formula  system  method  remark  net s spin on the atom (in its PAW sphere) [electrons]  net p spin on the atom (in its PAW sphere) [electrons]  net d spin on the atom (in its PAW sphere) [electrons]
InGaZnO4 in the amorphous state  In atom (neighbours O at 2.10, 2.14, 2.19, 2.21 and 2.25 Å; nearest metal In at 3.23 Å; 4.96 Å from the defect) at an O vacancy (charge +1; the missing O was bonded to 1 In, 1 Ga and 2 Zn; nearest metals Ga at 1.9 Å, Zn at 2.2 Å, Zn at 2.3 Å, In at 2.5 Å and Zn at 3.3 Å)  LAK on r2SCAN geometries  a learned potential made the glass; it may ionize in a larger cell; this form is never the stable one in HSE06  0.008  0.002  0.000